First-principles data

(111) face of silicon with I at a coverage of 0.9 nm⁻² substituting for H in an original termination of one H per outermost atom, recoil ejection of SiI from the surface, single trajectory, recoil energy 30.81 eV, whole SiI group kicked along the outward surface normal, 3 Si–Si bonds to the surface, group's Si atom 2.49 Å below the topmost atom, 1.15 nm² cell, 0 K by r2SCAN molecular dynamics → normal component of the SiI kinetic energy after 63.31 fs 21.15 eV, normal component of the SiI kinetic energy after 73 fs 20.53 eV
TiSi2 (No. 70), freestanding 0.62-nm-thick (010)-oriented thin film, shortest axis: a, longest axis: c, atomic layers: 9, termination: Si on both faces (cut 0.72 Å above the next Ti layer), top-face adsorbate: ordered F, coverage: 4.9 atoms/nm², temperature: 300 K, transport direction: [100] by r2SCAN meta-GGA (remark: not checked against measurements) → Sharvin conductance per unit width 2.10 G₀/nm, Sharvin conductance per unit area 0.263 ×10¹⁵ S/m², ballistic conductance per unit area normalised by its bulk value 0.393, σ/σ_bulk (same constant τ) 0.176, ballistic conductance relative to the clean film along the same crystal direction 0.522
B diffusion into the Al-terminated θ-CuAl2(001) surface, 1.4 B/nm², most stable site at depth ≤ 2.15 Å → most stable site at 2.15–5 Å depth by BEEF-vdW + harmonic transition-state theory on rescaled rev-vdW-DF2 geometries and vibrations (remark: not checked against measurements) → log10 k (k in s⁻¹) at 200 °C 9.5, log10 k (k in s⁻¹) at 300 °C 10.2, log10 k (k in s⁻¹) at 400 °C 10.6
the gas-phase protolysis WH3Cl2 + H2 → WH4Cl + HCl by collision-limit rate theory on ωB97M-V//ωB97X-D3(BJ) (remark: this method missed its lab check on rates; no saddle was found, and the real rate may be far lower; a second search found a slower path, over a saddle; strong spin-orbit coupling is left out) → upper bound on log10 k_HPL at 100 °C (k in cm³/molecule/s) -27.1, upper bound on log10 k_HPL at 200 °C (k in cm³/molecule/s) -23.0, upper bound on log10 k_HPL at 300 °C (k in cm³/molecule/s) -20.3, upper bound on log10 k_HPL at 400 °C (k in cm³/molecule/s) -18.4
initially bare Rh(111), after adsorbing 8.0 Br per nm², reaction Br(g) → Br(surface), 0.75 nm² cell by RPBE//r2SCAN+rVV10 (remark: r2SCAN+rVV10 missed its lab check; r2SCAN+rVV10's magnetism here may be an artefact) → mean differential reaction energy over the range from zero to this coverage -2.10 eV
amorphous Ga-Zn oxide (Ga:Zn = 1:5), O atom (bonded to 4 Zn at 1.96 to 2.03 Å), defect-free, quenched sample 5 by r2SCAN with semicore states (remark: such values missed their lab check; a learned potential made the glass) → nuclear quadrupole coupling constant C_Q of ¹⁷O -1.70 MHz
MgO, pair made of N incorporated on the O sublattice and Ga incorporated on the Mg sublattice, charge -1, spin 1/2, about C4v symmetry, nucleus: Mg with 6 O at 2.02 to 2.11 Å, 4.24 Å from the atom with the most spin, mean of 4 alike by HSE06 hybrid DFT (remark: this charge is never the stable one; the isotropic part lacks core polarization) → ²⁵Mg isotropic hyperfine coupling constant -6.51 MHz, anisotropic ²⁵Mg hyperfine coupling constant b (A∥ = a + 2b) -0.27 MHz
the reaction Ir(C2H4)2(Cp)* → Ir(C2H4)2* + (Cp)* on Ir(211) precovered with 1.6 (Cp) per nm², 1.82 nm² cell by RPBE//rev-vdW-DF2 (remark: an adsorbate's ring lies on the surface, and has nearly left its metal; the barrier may be too high, as the path starts above the reactants' lowest state; the saddle has no imaginary mode on a rigid slab; the reactant is unbound in this method, so this means little) → reaction barrier measured from the adsorbed reactant 0.01 eV
HfN (Fm-3m), interstitial Cl, Cl takes a site of N and pushes that atom out, under 1 bar of Cl2, if no compound forms by r2SCAN+rVV10 on rescaled r2SCAN geometries (remark: not checked against measurements; the small cell strains the interstitial, raising its energy) → log₁₀ solubility of Cl (Cl/host atomic ratio) at 100 °C -103.3, log₁₀ solubility of Cl (Cl/host atomic ratio) at 400 °C -59.2, log₁₀ solubility of Cl (Cl/host atomic ratio) at 800 °C -38.7
4H-SiC, pair made of N incorporated on the C sublattice and Mg incorporated on the Si sublattice, 4H polytype, charge +1, spin 1, on the hexagonal site of C and the quasi-cubic site of Si, about Cs symmetry, nucleus: Si with 4 C at 1.85 to 1.88 Å, 1.85 Å from the atom with the most spin, mean of 2 alike, the higher in isotropic coupling's size of 2 such by r2SCAN on HSE06 geometries → net unpaired spin inside the atomic Voronoi polyhedron -0.002 electrons
Sn adatom on Au(111) by transition-state theory on r2SCAN+rVV10 (remark: this method missed its lab check on barriers; only a scale, as the barrier is under 3 kT) → single-path hopping rate in the most favourable direction at 250 °C 1.2e+11 s⁻¹, single-path hopping rate in the most favourable direction at 400 °C 2.1e+11 s⁻¹
amorphous oxide with a metal composition of In:Ga:Zn = 2:1:2, O atom (bonded to 1 In, 1 Ga and 1 Zn; 3.69 Å from the defect) at an O vacancy with one H 2.2 Å away (charge -1; as H on metal; the missing O was bonded to 2 In and 1 Zn; the metals nearest to the vacant site are Zn at 1.7 Å, In at 2.0 Å, In at 2.4 Å, Zn at 2.9 Å and Ga at 3.5 Å) by r2SCAN meta-GGA (remark: such values missed their lab check; a learned potential made the glass; metals trap two of the electrons, and in HSE06 such forms are almost never as stable as charge +1) → nuclear quadrupole coupling constant C_Q of ¹⁷O 4.84 MHz, EFG asymmetry parameter η 0.86
HfZrO4 (Pc), C on O's site next to Sc on Hf's site, polar orthorhombic phase, Hf and Zr in alternate (001) planes, charge +1, on the O site with 2 Hf at 2.04 to 2.13 Å and 1 Zr at 2.17 Å, atom: Sc with 6 O at 2.10 to 2.18 Å and 1 C at 2.24 Å, part of the defect by PBEsol ΔSCF on r2SCAN geometries (remark: such values missed their lab check, which had only other elements; the ground state's spin is unsure) → Sc 2p core-level shift with respect to Sc_Hf in the -1 charge state -0.59 eV
O vacancy with added F near the interface of orthorhombic Hf0.5Zr0.5O2(100) on amorphous Al2O3, z = 0.0 Å into amorphous Al2O3, with z = 0 at interface 1 by HSE06 hybrid DFT (remark: one site in one model; a lower structure may be missing; not checked against measurements) → ΔEr of passivation by F2 gas (ΔEr < 0 exothermic), EF = midgap of orthorhombic Hf0.5Zr0.5O2 -4.36 eV, passivation reaction energy (negative if exothermic) from HF, releasing 1/2 H2 (Fermi level at mid-gap of orthorhombic Hf0.5Zr0.5O2) -1.45 eV
F-doped rutile GeO2 (P42/mnm) with 2.08% of the O sites substituted (1.5×10²¹ cm⁻³), host at its undoped r2SCAN lattice constants, with an ordered array of neutral impurities by r2SCAN meta-GGA (remark: not checked against measurements) → spin-orbit-induced change in the band-filling energy EF − Ec of the undoped host at equivalent rigid-band electron doping 0.000 eV
GaAs, Re incorporated on the Ga sublattice, minimum-energy configuration at every charge state by r2SCAN meta-GGA → isotropic elastic dipole in charge state 0 (positive for lattice expansion) -0.3 eV
surface reaction N(CH3)2(a) → CH3NCH2(a) + H(a) on the Si termination of NbSi2(10-12) in the presence of 13.7 preadsorbed Si atoms per nm², slab area 1.53 × 10⁻¹⁴ cm² per cell by optB88-vdW//rev-vdW-DF2 (remark: the same calculation in rev-vdW-DF2 missed its lab check on clean surfaces' barriers; the surface itself rearranges; the layer rearranges into a higher form than its reference, and a lower one may exist; the layer has a lower arrangement that the search missed) → reaction barrier measured from the adsorbed reactant 1.16 eV
InP, pair made of a vacancy on the In sublattice and Se incorporated on the P sublattice, charge -1, spin 1/2, about Cs symmetry, nucleus: In with 4 P at 2.53 to 2.60 Å, 6.39 Å from the atom with the most spin, mean of 2 alike by PBEsol on HSE06 geometries (remark: the isotropic part lacks core polarization) → isotropic hyperfine coupling constant a_iso for ¹¹⁵In 29.6 MHz, anisotropic ¹¹⁵In hyperfine interaction constant b (A∥ = a + 2b) 5.22 MHz
hydroxylated monoclinic HfO2(001), with 7.6 bridging OH per nm², reaction O-H* + O-SiCl3* → (O)2SiCl2* + HCl (later ligand exchange; following O-H* + SiCl4 → O-SiCl3* + HCl; the grafted Si is bonded to two O and one OH of the surface), 1.06 nm² cell by RPBE//r2SCAN+rVV10 (remark: r2SCAN+rVV10 missed its lab check on barriers; the forward barrier counts from a state in which a bond has already changed) → forward barrier relative to an intermediate 0.86 eV, reverse activation barrier from an intermediate 0.72 eV, overall activation energy (maximum energy increase from any state to any later state, including desorption) 0.86 eV
C vacancy near the Al2O3/4H-SiC(0001) interface, interface 1: Al2O3 on Si-face 4H-SiC(0001), depth in SiC: 1.4 Å, nearest neighbors of site: 4 Si by HSE06 hybrid DFT (remark: one site in one model; the defect moves or rebonds away from this site) → net spin polarization N↑ − N↓ in charge state +4 0.00 μB, smallest Si-Si interatomic distance across the vacant site (charge state +4) 2.66 Å
Ge-Ge scission by OH⁻(aq) (Ge model cluster: Ge(GeH3)(OH)2-GeH3), no extra explicit H2O, [etchant] = 1 M, associative mechanism by LC-ωPBE-D3(BJ)/SMD//B3LYP-D4 (remark: this method missed its lab check; with so few waters the barrier may be far off; ωB97M-V's barriers for Ge and SiGe are far above those from measured etch rates) → activation free energy at 25 °C (largest rise from the reactants or any earlier minimum) 55.0 kJ mol⁻¹, log10 k (Eyring, per bond, k in s⁻¹, 25 °C, 1 M etchant) 3.2
reaction MoO2(acac)2* → MoO2(CH3C(O)CHC(CH2)O)(acac)* + H* on Mo(321), acac: acetylacetonate by optB88-vdW//rev-vdW-DF2 (remark: this method puts whole depositions too far uphill) → reaction energy with each species adsorbed separately -1.28 eV
vitreous Si4O5N2, reaction Si-O + H2 → Si-H + H-O of one molecule with one Si-O bond, a single typical 1.65 Å bond between the attacked Si (bound to 2 O, 2 N) and the leaving O (bound to 2 Si, bond angle 139°) by r2SCAN+rVV10 (remark: not checked against measurements; a learned potential made the glass) → energy of the pre-reaction complex relative to the gas-phase molecule and the bare glass 0.12 eV
aqueous SiF3-OSiH3 + HF2⁻ reaction (Si–O cleavage, SiO2 cluster model), extra explicit waters: 6, etchant: 1 M, mechanism: associative, path: alternative to the lowest found by ωB97M-V/C-PCM//B3LYP-D4 (remark: this method missed its lab check; rough, as a constrained structure stands in for a saddle) → activation free energy at 25 °C (largest rise from the reactants or any earlier minimum) 40.7 kJ mol⁻¹
Al2O3 film on the In0.5Ga0.5As(110) substrate, As atom (bonded to 2 Ga at 2.42 to 2.54 Å, 1 Al at 2.51 Å and 1 In at 2.62 Å; 1.5 Å from the defect's centre; 0.7 Å into the In0.5Ga0.5As from the interface) at an As dangling bond (backed by two Ga and one In) with added F (charge -2; 0.7 Å into the amorphous Al2O3 from the interface) in a stack by HSE06 ΔSCF (remark: atoms' shifts narrowly missed their lab check; one small model of the interface; the alloy is an ordered stand-in; the passivant doesn't stay bonded at the defect; the defect has rebonded away from its first site) → As 3d chemical shift relative to the same atom in the absence of the defect -1.17 eV
bare Pt(111), surface Pt atom (bonded to 9 Pt, and to 2 C of the adsorbate; 0.1 Å above the adsorbate-free surface's top heavy atom; one of 2 alike) beside intact adsorbed aniline, coverage 0.94 per nm² by RPBE ΔSCF on r2SCAN+rVV10 geometries (remark: its lab check passed, but had no case like this) → binding energy of the Pt 4f7/2 photoemission line (zero at the Fermi level, calibrated using one measured line) 71.48 eV, ΔEB(Pt 4f7/2) relative to the substrate line 0.42 eV
vitreous ZrSiO4, one Ar atom by rev-vdW-DF2 on r2SCAN+rVV10 geometries (remark: not checked against measurements; a learned potential made the glass) → median permeation activation energy EP (5 cells, maximum along the most favorable pathway through the glass, measured from the free gas) 2.70 eV, median diffusion barrier over 5 cells (highest point on the lowest-barrier path through the glass, relative to the lowest-energy site) 2.30 eV
near-interface Si vacancy in Al2O3/Si(001), 0.2 Å into the Si from interface 1, the upper (001) face of Si against Al2O3, at a site bonded to 2 O + 2 Si by TASK (remark: one site in one model; shallow levels aren't counted; includes a wider rearrangement of the stack; its rebonding leaves an atom further out short of a bond) → equilibrium charge state for any Fermi level position in the Si gap 0.00 e
ordered AlSb0.5As0.5 (No. 115), Ru incorporated on the Al sublattice, chemically ordered alloy by r2SCAN+rVV10 (remark: this charge state isn't settled) → net atomic charge of Ru from Bader analysis, defect charge state -1 -0.13 e
WC (No. 187), Fe incorporated on the C sublattice by PBEsol on r2SCAN geometries (remark: not checked against measurements) → heat of solution of iron (references: bulk Fe, diamond-phase carbon) 6.42 eV
clean TiN(100), surface Ti atom (bonded to H and 5 N; 0.1 Å above the adsorbate-free surface's top heavy atom) beside reacted HI (split into I (on Ti) and H (on Ti)), surface coverage 0.86 nm⁻² by PBEsol ΔSCF on r2SCAN+rVV10 geometries (remark: its lab check passed, but had no case like this; other products may be lower) → ΔEB(Ti 2p3/2) relative to the substrate line 0.12 eV
amorphous SiO2 with 4.1 OH per nm², band of the rock of CH3 bonded to Si (mixed with the motion of the slab's own bonds; the 3rd highest in wavenumber of 3 such; one mode per cell) at the reacting site after the step O-H* + SiMe3Cl → O-SiMe3* + HCl, 1.5 nm² cell by r2SCAN+rVV10 (remark: such values missed their lab check in r2SCAN+rVV10; one small patch, and a learned potential made the glass; the product may have lower forms; less sure, as it couples to atoms that were held) → harmonic normal-mode frequency 658 1/cm, harmonic wavenumber with deuterium substituted for hydrogen 496 1/cm